The etch reaction MnCl2(s) + 2 Hacac(g) → Mn(acac)2(g) + 2 HCl(g) of crystalline MnCl2 (R-3m) was studied in HSE06-D3(BJ)//r2SCAN+rVV10 (remark: only r2SCAN+rVV10 has a lab check's verdict), where its energy change of the overall reaction per etched atom equals 2.32 eV. The reaction In* + 3 F* + 2 HBr(g) → In vacancy + InFBr2(g) + 2 HF(g) at a top In atom (originally bonded to 6 F) on InF3(01-12) slab (surface area of 1.17 nm² per cell) was studied in RPBE//r2SCAN+rVV10 (remark: r2SCAN+rVV10 missed its lab check on which materials etch), where its energy change of the overall reaction per etched atom equals 1.74 eV. Within ωB97M-V//r2SCAN+rVV10, the etch reaction 1/2 In2O3(s) + 3 HCl(g) + 2 CH3CN(g) → InCl3(CH3CN)2(g) + 1.5 H2O(g) of crystalline In2O3 (Ia-3) (remark: only r2SCAN+rVV10 has a lab check's verdict) is found to have an energy change of the overall reaction per etched atom of -1.58 eV. The reaction Hf* + 4 F* + Ga(NMe2)3(g) → Hf vacancy + HfF3(NMe2)(g) + GaF(NMe2)2(g) at a top Hf atom (originally bonded to 5 F and 1 O) on amorphous HfO2 with 6.7 F per nm² (1.19 nm² cell) was studied in r2SCAN+rVV10 (remark: this method missed its lab check on which materials etch; one patch of a glass that a learned potential made; the surface is metastable, as it has a lower form), where its energy change of the overall reaction per etched atom equals 4.68 eV. Within r2SCAN+rVV10, the reaction Al* + 3 F* + en(g) → Al vacancy + AlF3(en)(g) (en = ethylenediamine) at a top Al atom (originally bonded to 3 O and 3 F) on fluorinated α-phase Al2O3(0001) with 15.3 F per square nanometre (surface area of 1.37 nm² per cell) (remark: not checked against measurements) is found to have an energy change of the overall reaction per etched atom of 2.66 eV. Within rev-vdW-DF2//r2SCAN+rVV10, the reaction Al* + 3 F* + Ga(NMe2)3(g) → Al vacancy + AlF2(NMe2)(g) + GaF(NMe2)2(g) at a top Al atom (originally bonded to 5 F) on α-AlF3(01-12) at its fivefold site (1.92 nm² cell) (remark: r2SCAN+rVV10 missed its lab check on which materials etch) is found to have an energy change of the overall reaction per etched atom of 4.91 eV. Within HSE06-D3(BJ)//r2SCAN+rVV10, the reaction Sn* + 4 F* + Hhfac(g) → Sn vacancy + SnF3(hfac)(g) + HF(g) at a top Sn atom (originally bonded to 6 F) on SnF4(001) (1.65 nm² cell) (remark: r2SCAN+rVV10 missed its lab check on which materials etch) is found to have an energy change of the overall reaction per etched atom of 3.88 eV. Within HSE06-D3(BJ)//r2SCAN+rVV10, the reaction Hf* + 4 F* + pyridine(g) → HfF4(py)(g) (py = pyridine) at the added Hf atom (originally bonded to 6 F) on HfF4(100) with one added HfF4 unit (1.52 nm² cell) (remark: not checked against measurements) is found to have an energy change of the overall reaction per etched atom of 0.57 eV. Within HSE06-D3(BJ)//r2SCAN+rVV10, the etch reaction MgF2(s) + HBr(g) → MgFBr(g) + HF(g) of crystalline MgF2 (P42/mnm) (remark: only r2SCAN+rVV10 has a lab check's verdict) is found to have an energy change of the overall reaction per etched atom of 3.86 eV. The etch reaction LaF3(s) + 2 PMe3(g) → LaF3(PMe3)2(g) of bulk LaF3 (P-3c1) was studied in HSE06-D3(BJ)//r2SCAN+rVV10 (remark: only r2SCAN+rVV10 has a lab check's verdict), where its energy change of the overall reaction per etched atom equals 2.75 eV. The reaction Zn* + 2 F* + CH3SH(g) → Zn vacancy + ZnF(SCH3)(g) + HF(g) at a top Zn atom (originally bonded to 4 F and 1 O) on fluorinated wurtzite ZnO(10-10) with 11.9 F/nm² (surface area of 1.34 nm² per cell) was studied in RPBE//r2SCAN+rVV10 (remark: r2SCAN+rVV10 missed its lab check on which materials etch; the surface is metastable, as it has a lower form), where its energy change of the overall reaction per etched atom equals 1.14 eV. Within HSE06-D3(BJ)//r2SCAN+rVV10, the etch reaction ZrF4(s) + 2 THF(g) → ZrF4(THF)2(g) of crystalline ZrF4 (C2/c) (remark: only r2SCAN+rVV10 has a lab check's verdict) is found to have an energy change of the overall reaction per etched atom of 0.58 eV. The reaction Hf* + 4 F* + 2 HCOOH(g) → Hf vacancy + HfF2(HCOO)2(g) + 2 HF(g) at a top Hf atom (originally bonded to already come out onto the surface, 6.3 Å from its site, and has 6 F) on fluorinated (-111) facet of m-HfO2 carrying 18.3 F per square nanometre (1.31 nm² supercell with the surface rebuilt) was studied in rev-vdW-DF2//r2SCAN+rVV10 (remark: r2SCAN+rVV10 missed its lab check on which materials etch; the surface has many rebuilt forms, and lower ones may exist; the surface is metastable, as it has a lower form), where its energy change of the overall reaction per etched atom equals 2.69 eV. The reaction Li* + F* + Al(CH3)3(g) → Li vacancy + Li(CH3)(g) + AlF(CH3)2(g) at a top Li atom (originally bonded to 5 F) on LiF(100) slab (surface area of 1.18 nm² per cell) was studied in rev-vdW-DF2//r2SCAN+rVV10 (remark: r2SCAN+rVV10 missed its lab check on which materials etch), where its energy change of the overall reaction per etched atom equals 4.31 eV. Within rev-vdW-DF2//r2SCAN+rVV10, the reaction Al* + 3 F* + 2 SiCl4(g) → Al vacancy + AlFCl2(g) + 2 SiFCl3(g) at a top Al atom (originally bonded to 4 F and 2 O) on amorphous AlOF (in a rebuilt form of the surface, 1.39 nm² cell) (remark: r2SCAN+rVV10 missed its lab check on which materials etch; one site of one small amorphous model) is found to have an energy change of the overall reaction per etched atom of 4.19 eV. Within RPBE//r2SCAN+rVV10, the reaction Hf* + 4 F* + 2 Hacac(g) → HfF2(acac)2(g) + 2 HF(g) at the added Hf atom (originally bonded to 6 F) on HfF4(100) + 1 HfF4 unit (surface area of 1.52 nm² per cell) (remark: r2SCAN+rVV10 missed its lab check on which materials etch) is found to have an energy change of the overall reaction per etched atom of 0.06 eV. Within ωB97M-V//r2SCAN+rVV10, the etch reaction CoCl2(s) + HNMe2(g) → CoCl(NMe2)(g) + HCl(g) of crystalline CoCl2 (R-3m) (remark: only r2SCAN+rVV10 has a lab check's verdict) is found to have an energy change of the overall reaction per etched atom of 3.46 eV. The reaction Sn* + 4 F* + 2 SiH4(g) → Sn vacancy + SnH2F2(g) + 2 SiH3F(g) at a top Sn atom (originally bonded to 5 O and 1 F) on fluorine-terminated rutile SnO2(110) at 9.3 F nm⁻² (surface area of 1.29 nm² per cell) was studied in r2SCAN+rVV10 (remark: this method missed its lab check on which materials etch; sensitive to the slab's thickness), where its energy change of the overall reaction per etched atom equals 4.20 eV. Within rev-vdW-DF2//r2SCAN+rVV10, the etch reaction NiCl2(s) + CO(g) → NiCl2(CO)(g) of crystalline NiCl2 (R-3m) (remark: only r2SCAN+rVV10 has a lab check's verdict; another spin state is close in energy) is found to have an energy change of the overall reaction per etched atom of 1.18 eV. Within rev-vdW-DF2//r2SCAN+rVV10, the etch reaction CuI(s) + TMEDA(g) → CuI(TMEDA)(g) (TMEDA = tetramethylethylenediamine) of bulk CuI (F-43m) (remark: only r2SCAN+rVV10 has a lab check's verdict) is found to have an energy change of the overall reaction per etched atom of 0.30 eV. Within r2SCAN+rVV10, the etch reaction YF3(s) + 3 HCl(g) → YCl3(g) + 3 HF(g) of bulk YF3 (Pnma) is found to have an energy change of the overall reaction per etched atom of 4.93 eV. The reaction Zn* + 2 F* + Zn(C2H5)2(g) → Zn vacancy + 2 ZnF(C2H5)(g) at a top Zn atom (originally bonded to 5 F) on ZnF2(110) slab (surface area of 1.65 nm² per cell) was studied in rev-vdW-DF2//r2SCAN+rVV10 (remark: r2SCAN+rVV10 missed its lab check on which materials etch), where its energy change of the overall reaction per etched atom equals 2.46 eV. The etch reaction CaF2(s) + 2 CH4(g) → Ca(CH3)2(g) + 2 HF(g) of crystalline CaF2 (Fm-3m) was studied in RPBE//r2SCAN+rVV10 (remark: only r2SCAN+rVV10 has a lab check's verdict), where its energy change of the overall reaction per etched atom equals 8.58 eV. Within RPBE//r2SCAN+rVV10, the reaction Ga* + 3 F* + SiH4(g) → Ga vacancy + GaHF2(g) + SiH3F(g) at a top Ga atom (originally bonded to 3 F and 2 O) on fluorinated β-Ga2O3(010), with 11.6 F per nm² (1.37 nm² cell) (remark: r2SCAN+rVV10 missed its lab check on which materials etch; the surface is metastable, as it has a lower form) is found to have an energy change of the overall reaction per etched atom of 1.46 eV.